DFT results

Formula & Symmetry & Functional & Density of states within about 0.2 eV of the Fermi energy [states/eV per atom] & Fermi velocity averaged over the Fermi surface [10⁵ m/s] \\
\hline
BaHfP$_2$ & R-3m & DFT (PBEsol) & 0.191 & 5.615 \\